According to harmonic transition-state theory on optB88-vdW//rev-vdW-DF2, the reaction Mo((CH3)3CN)2(N(CH3)2)2* → Mo(CH3C(CH2)(CH3)N)((CH3)3CN)(N(CH3)2)2* + H* on Mo(321) precovered with 5.4 Si per nm² (cell cross-section 1.67 nm^2) (remark: the same calculation in rev-vdW-DF2 missed its lab check on clean surfaces' barriers; may be too fast, as any rise to the separated fragments isn't counted) has a log10 of the forward rate constant in s⁻¹ (200 °C) of 8.3, a log10 of the forward rate constant in s⁻¹ (300 °C) of 9.4, a log10 of the forward rate constant in s⁻¹ (400 °C) of 10.2 and a log10 of the reaction probability per collision from the gas (300 °C) of 0.0. At the RPBE level, a single Ni adatom on bare CoSi2(111), ending in a Si-Co-Si trilayer (remark: the same calculation in r2SCAN+rVV10 missed its lab check on metal adatoms) shows an adsorption energy from the free atom (negative if bound) of -5.018 eV. According to PBEsol ΔSCF on HSE06 geometries, a Si atom (bonded to 1 O at 1.69 Å, 1 N at 1.75 Å and 2 Si at 2.33 to 2.36 Å; bonded to the added O; 1.2 Å into the Si from the interface) at a regular Si-Si bond with added H and OH (charge 0; 1.0 Å into the Si from the interface) in a stack of nitrided SiO2 on (001) silicon (remark: atoms' shifts narrowly missed their lab check; one small model of the interface; the frozen core made Si's shifts 12% too large in test molecules) has a core-level Si 2p binding-energy shift (relative to the mean line inside the Si without the defect) of 1.35 eV, an initial-state part of the Si 2p shift (relative to the mean line inside the Si without the defect) of 0.81 eV and a final-state (screening) part of the Si 2p shift (relative to the mean line inside the Si without the defect) of 0.54 eV. At the HISS level, Sb on Si's site next to interstitial Si in diamond cubic Si in Fd-3m (net spin 1 μB at charge 0 and 0 μB at charge -1) (remark: it has rearranged away from the named sites; such values missed their lab check) shows an emission width at 0 K (electron capture at charge 0) of 0.07 eV and an emission width at 0 K (hole capture at charge -1) of 0.07 eV. At the r2SCAN+rVV10 level, a Pca2_1 Hf0.5Zr0.5O2(111) ferroelectric capacitor with Rh(111) electrodes under short-circuit boundary conditions (6 cation planes thick, ordered alloy, fcc Rh strained to fit the film, abrupt single-domain model, polarization counted from cubic fluorite, with 1/2 O added and 1/2 H added for each outermost cation at its top interface, polarized away from the top interface, at the interface that the polarization points away from) (remark: not checked against measurements) shows an areal density of contacts from the film's O to the electrode's Rh of 13.3 per nm², a shortest length of contacts from the film's O to the electrode's Rh of 2.04 Å, a mean length of contacts from the film's O to the electrode's Rh of 2.12 Å, an areal density of contacts from the film's Hf to the electrode's Rh of 2.2 per nm², a shortest length of contacts from the film's Hf to the electrode's Rh of 3.53 Å and a mean length of contacts from the film's Hf to the electrode's Rh of 3.53 Å. At the r2SCAN + T-matrix and Boltzmann transport level, Co_{Zn} in zinc oxide (charge q = 0, 2S = 3, n_def = 1×10²⁰ cm⁻³, T = 300 K, BTE-RTA) (remark: this method missed its lab check; leaves out scattering by the defect's spin or reorientation; the change in the bonds probably reaches beyond the atoms calculated) shows a phonon frequency (below which 50% of the heat is carried) of 2.2 THz and a phonon mean free path (below which 50% of the heat is carried) of 110 nm. According to PBEsol ΔSCF on r2SCAN+rVV10 geometries, an I atom (in I3Ti; bonded to Ti, and to 3 Rh of the surface; one of 2 alike) of reacted TiI4 (split into I3Ti (on Rh) and I (on Rh)) on bare Rh(111) (coverage 1.01 per nm²) (remark: not checked against measurements; other products may be lower) has a core-level I 3d5/2 binding-energy shift (relative to I bonded to Ti in gaseous titanium tetraiodide, after adding the adsorbate-free surface's work function) of -1.02 eV. At the optB88-vdW//rev-vdW-DF2 level, the elementary step SiH4* → SiH3* + H* on NiSi(111) (Ni/Si termination) precovered with 1.9 ethylcyclopentadienyl (EtCp) per nm² (cell cross-section 1.54 nm^2) (remark: the same calculation in rev-vdW-DF2 missed its lab check on clean surfaces' barriers; the saddle has no imaginary mode on a rigid slab) shows a reverse activation barrier from the separately adsorbed products of 1.45 eV and an energy of the transition state relative to the gas-phase reactant of -0.09 eV. According to r2SCAN+rVV10, the band of the Si-O stretch of OH bonded to Si (mixed with the motion of the slab's own bonds; bend of OH bonded to Si; the higher in wavenumber of 2 such; 4 modes per cell) at the reacting site after the step O-H* + MoCl5 → O-MoCl4* + HCl on (101) surface of α-cristobalite SiO2 with 4.9 Q³ silanols/nm² (supercell cross-section 1.6 nm²) (remark: the product may have lower forms) has a mean length of the stretching bonds of 1.618 Å, a Cartesian force constant between the bond's two atoms (along the bond) of 28.1 eV/Å² and a share of the named motion in the band of 60 %. According to RPBE on r2SCAN geometries, Re_{Al} in Ta2AlC in #194 (remark: not checked against measurements) has a solution energy (against bulk Re and bulk Al) of 1.17 eV. According to r2SCAN on HSE06 geometries, C on O's site next to Li on Ga's site in beta-Ga2O3 in C2/m (charge +1, spin 1/2, on the Ga site with 6 O at a mean 2.00 Å and the O site with 4 Ga at a mean 2.01 Å, about Cs symmetry, nucleus: Li with 3 O at 1.78 to 1.92 Å and 1 C at 2.11 Å, part of the defect, 2.11 Å from the atom with the most spin) (remark: this charge is never the stable one) has an isotropic ⁷Li hyperfine coupling a of 14.0 MHz, an axial ⁷Li hyperfine coupling b (A∥ = a + 2b) of 4.29 MHz, a quadrupole coupling eQVzz/h of ⁷Li of -0.28 MHz and a net spin on the atom (in its Voronoi cell) of 0.051 electrons. At the r2SCAN on r2SCAN+rVV10 geometries level, a surface Ga atom (bonded to 4 O, and to O of the adsorbate; 2.3 Å below the adsorbate-free surface's top heavy atom) beside the adsorbed product of the step O-GaEt2* + H2O → O-GaEt(OH)* + C2H6 (earlier: GaEt3 binds at O-H and loses Et as C2H6) on amorphous InGaZnO4 surface at a coverage of 6.9 OH per nm² (adsorbate coverage of 0.86 per nm²) (remark: one small patch, and a learned potential made the glass; the surface is metastable, as it has a lower form; the product may have lower forms) shows a Bader charge of Ga (ground state) of 1.94 e and a Bader charge of Ga (with the core hole, counting its charge) of 2.32 e. According to r2SCAN on r2SCAN+rVV10 geometries, the reaction Si-Si + H2S → Si-SH + H-Si of one molecule with one Si-Si bond in hydrogenated a-SiC containing 42 atom % H (Si40C44H60 supercell) (at one 2.21 Å bond picked for a low transition state, with the attacked Si bonded to 1 H, 2 C and 1 Si, and the leaving Si to 3 C and 1 Si at angles of 88°, 100° and 115° to the bond) (remark: the same calculation in r2SCAN+rVV10 missed its lab check on reaction energies; the glass is a bond-switching model; other bonds change too; the attacked bond doesn't fully break) has a reaction energy (from the free gas and the empty glass, negative if favourable) of 1.30 eV. At the DFT-r2SCAN level, an H atom (neighbours In at 1.73 Å (which has 4 O); nearest O at 2.60 and 2.72 Å) at an O vacancy holding two H (charge 0; as two H on metals; the missing O was bonded to 2 In and 1 Ga; nearest metals Ga at 1.7 Å, In at 2.2 Å, In at 2.2 Å, In at 3.6 Å and Ga at 3.7 Å) in amorphous oxide of In and Ga in the atomic ratio 1:1 (remark: such values missed their lab check, which had only other elements; a learned potential made the glass) shows a quadrupole coupling C_Q of ²H of 0.059 MHz and a field-gradient asymmetry η of 0.14. At the r2SCAN+rVV10 level, a shorted capacitor of polar (Pca21) HfO2 (001) between Co-ended CoSi2(001) electrodes (8 cation planes thick, fluorite-type CoSi2 strained to fit the film, abrupt single-domain model, polarization counted from cubic fluorite, polarized from bottom to top, with one O moved from the film's outermost layer into the electrode at the bottom interface, one per 52 Å², neutral cell) (remark: this method missed its lab check; the electrode is strained by up to 5.6%) shows an energy to move that O into the electrode of 2.94 eV. According to DFT-r2SCAN, tungsten carbide in #187 (isostructural with WC, [1-100] shear on (0001), isotropic pressure held at 4 GPa, remaining stresses relaxed, stress and strain in excess of their hydrostatic values) has a shortest W-C distance (among the unstrained crystal's neighbours, at the highest stress) of 2.07 Å and a longest W-C distance (among the unstrained crystal's neighbours, at the highest stress) of 2.48 Å.